Calculated properties

crystal  symmetry  case  theory  remark  result
orthorhombic CaCu2O3 (calcium copper oxide)  Pmmn, No. 59  -3% uniaxial strain along [100]  LDA  -  electronic DOS in a window of about ±0.4 eV centered on the Fermi energy 0.293 states/eV per atom
triclinic ordered VPtS3Te0.5Se0.5  P1, No. 1  no spin  PBEsol  -  electronic DOS in a window of about ±0.4 eV centered on the Fermi energy 0.517 states/eV per atom
monoclinic NbSn2PtTe7Se  Pm, No. 6  -  r2SCAN  -  electronic DOS in a window of about ±0.4 eV centered on the Fermi energy 0.497 states/eV per atom
Co5Ga6  Immm  +1% uniaxial strain along [100]  r2SCAN  doubtful: the average over energy may be far from the value at the Fermi level itself, and can even change the other way  electronic DOS in a window of about ±0.4 eV centered on the Fermi energy 0.471 states/eV per atom
MnO4  P2/m  spins alternating (001) planes  LDA  -  electronic DOS in a window of about ±0.4 eV centered on the Fermi energy 0.678 states/eV per atom; maximum atom-resolved spin moment 0.800 μ_B
rhombohedral Sn5S6 (tin sulfide)  R-3m, No. 166  -  vdW-DF-cx  -  electronic DOS in a window of about ±0.4 eV centered on the Fermi energy 0.405 states/eV per atom
hexagonal NaLaNiCuAs2  P-6m2, No. 187  -1.6% biaxial strain in the (0001) plane  PBEsol  -  electronic DOS in a window of about ±0.4 eV centered on the Fermi energy 0.492 states/eV per atom; strain energy 6.835 meV atom⁻¹; mean biaxial stress (tension positive) -3.521 GPa
Ag3BiSe4  Amm2  -  r2SCAN  -  electronic DOS in a window of about ±0.4 eV centered on the Fermi energy 0.545 states/eV per atom; total energy with respect to the I-42m-ordered phase 12.13 meV atom⁻¹
ZrRuSi  Pnma  -  PBEsol  -  electronic DOS in a window of about ±0.4 eV centered on the Fermi energy 0.549 states/eV per atom
Sc2Mo2BC2  P1  -  r2SCAN  -  electronic DOS in a window of about ±0.4 eV centered on the Fermi energy 0.450 states/eV per atom
C14H10N4S4  C2/m  -  r2SCAN  -  electronic DOS in a window of about ±0.4 eV centered on the Fermi energy 0.171 states/eV per atom
tetragonal BaMn2PSb  I4mm, No. 107  no spin  LDA  -  electronic DOS in a window of about ±0.4 eV centered on the Fermi energy 1.237 states/eV per atom
orthorhombic MnAu5 intermetallic  Pmmn, No. 59  spins ferromagnetic  r2SCAN-L  -  electronic DOS in a window of about ±0.4 eV centered on the Fermi energy 0.353 states/eV per atom; spin polarization P close to the Fermi level -27.14 %; maximum atom-resolved spin moment 4.168 μ_B
hexagonal Laves phase Mn2Co3Ge  -  -  HSE12s  -  electronic DOS in a window of about ±0.4 eV centered on the Fermi energy 0.333 states/eV per atom; spin polarization P close to the Fermi level -31.46 %; maximum atom-resolved spin moment 4.524 μ_B
Al3Se2S  C2/c  -  PBEsol  -  electronic DOS in a window of about ±0.4 eV centered on the Fermi energy 0.399 states/eV per atom; total energy with respect to the Immm-ordered phase 0.983 meV atom⁻¹
tetragonal Ba3Bi2N7 (barium bismuth nitride)  I4/mmm, No. 139  on the lattice of Ba3Bi2O7  PBEsol  -  electronic DOS in a window of about ±0.4 eV centered on the Fermi energy 1.051 states/eV per atom
Os3O6Br5Cl  Fmm2  -  rev-vdW-DF2  -  electronic DOS in a window of about ±0.4 eV centered on the Fermi energy 0.684 states/eV per atom
orthorhombic HfTiVN4 (hafnium titanium vanadium nitride)  Cmc2_1, No. 36  -  TM  -  electronic DOS in a window of about ±0.4 eV centered on the Fermi energy 0.300 states/eV per atom
tetragonal Ti2Pt8Zn3InGa2  I4/mmm, No. 139  -  r2SCAN  -  electronic DOS in a window of about ±0.4 eV centered on the Fermi energy 0.340 states/eV per atom
monoclinic HfV2SnS8 (hafnium vanadium tin sulfide)  P2/m, No. 10  spins alternating (001) planes  r2SCAN+D3(BJ)  -  electronic DOS in a window of about ±0.4 eV centered on the Fermi energy 0.379 states/eV per atom; maximum atom-resolved spin moment 1.213 μ_B; energy relative to the ferromagnetically initialized configuration 5.98 meV per V atom
tetragonal TaNb2Mo3 intermetallic  I4/mmm, No. 139  -  PBEsol  -  electronic DOS in a window of about ±0.4 eV centered on the Fermi energy 0.689 states/eV per atom
tetragonal CrPt2Cd intermetallic  P4/mmm, No. 123  -  AM05  -  electronic DOS in a window of about ±0.4 eV centered on the Fermi energy 0.779 states/eV per atom; maximum atom-resolved spin moment 2.346 μ_B
monoclinic ordered W0.5Mo0.5VSe4  Cm, No. 8  -1.6% biaxial strain in the (100) plane  rev-vdW-DF2  -  electronic DOS in a window of about ±0.4 eV centered on the Fermi energy 0.469 states/eV per atom; strain energy 6.444 meV atom⁻¹; mean biaxial stress (tension positive) -3.331 GPa
monoclinic Li2CaY3S6 (lithium calcium yttrium sulfide)  C2/m, No. 12  -  vdW-DF-cx  -  electronic DOS in a window of about ±0.4 eV centered on the Fermi energy 0.218 states/eV per atom
orthorhombic TaCo6Ti5 intermetallic  Cmmm, No. 65  at 10 GPa  r2SCAN  -  electronic DOS in a window of about ±0.4 eV centered on the Fermi energy 0.640 states/eV per atom; spin polarization P close to the Fermi level 67.52 %; maximum atom-resolved spin moment 1.278 μ_B
TaTi3V6W2  R-3m  R-3m order with 50% unlike pairs  N12  -  electronic DOS in a window of about ±0.4 eV centered on the Fermi energy 1.562 states/eV per atom
trigonal Ni8AuInSn2 intermetallic  P3m1, No. 156  at 8 GPa  PBEsol  -  electronic DOS in a window of about ±0.4 eV centered on the Fermi energy 0.807 states/eV per atom
trigonal TaWCo4 intermetallic  P-3m1, No. 164  -  r2SCAN  -  electronic DOS in a window of about ±0.4 eV centered on the Fermi energy 1.392 states/eV per atom; G_Hill 131.2 GPa; stiffness matrix element C11 510.7 GPa; stiffness matrix element C12 195.9 GPa; stiffness matrix element C13 179.1 GPa; stiffness matrix element C33 499.8 GPa
trigonal MgCu5S5Se  P3m1, No. 156  -  LDA  -  electronic DOS in a window of about ±0.4 eV centered on the Fermi energy 0.671 states/eV per atom
GeTeSe  P-3m1  -  HSE06  -  electronic DOS in a window of about ±0.4 eV centered on the Fermi energy 0.377 states/eV per atom
trigonal Ni5CuIn9 intermetallic  P31m, No. 157  -  AM05  -  electronic DOS in a window of about ±0.4 eV centered on the Fermi energy 0.307 states/eV per atom
orthorhombic Ti3Ru3IrPt2Sn3  Imm2, No. 44  +2.25% uniaxial strain along [100], other dimensions held  HSE06  doubtful: the average over energy may be far from the value at the Fermi level itself, and can even change the other way  electronic DOS in a window of about ±0.4 eV centered on the Fermi energy 0.230 states/eV per atom